crystal, space group, system, method, harmonic mean of the directional hole effective masses [mₑ]
monoclinic NaAgLi2H8N4, C2, "uniaxial [001] strain of +3.6%, laterally clamped", vdW-DF2, 1.742